First-principles data

Calculations on a surface Ru atom (bonded to 3 H and 9 Ru, and to C of the adsorbate; 0.2 Å above the adsorbate-free surface's top heavy atom) beside intact adsorbed CH3 on Ru(0001) surface with a monolayer of hydrogen adsorbed at fcc hollow sites (at a coverage of 0.99/nm²) with RPBE ΔSCF on r2SCAN+rVV10 geometries (remark: at best metastable, as a reacted form is lower) yield a BE(Ru 3d5/2) relative to the Fermi edge with single-line experimental calibration of 279.91 eV and a Ru 3d5/2 relative binding energy (substrate line set to zero) of -0.09 eV.